Simulation summary

potassium hexafluoroiridate(V) [R-3m, rhombohedral] by DFT (LDA) => largest local spin magnetic moment μ_spin 1.164 μ_B